First-principles data

When the initial uptake of HfI4 after the inhibitor butylphosphonic acid (100 Pa; a full layer wherever it stays) on bare Ru(0001) versus amorphous HfO2 with 6.7 OH per nm² (precursor at 10 Pa) is calculated with transition-state theory on rev-vdW-DF2//r2SCAN+rVV10 (no better than guessing on published processes) (remark: this method missed its lab check on sticking probabilities; first steps on ideal surfaces, not a film's selectivity; one patch of a glass that a learned potential made; this approach missed its lab check on selectivity; uptake on HfO2 is rough; uptake on Ru(0001) may be too low), the decadic logarithm of the uptake rate ratio r(Ru(0001))/r(HfO2) at 150 °C is -43.4 and the decadic logarithm of the uptake rate ratio r(Ru(0001))/r(HfO2) at 250 °C is -35.1.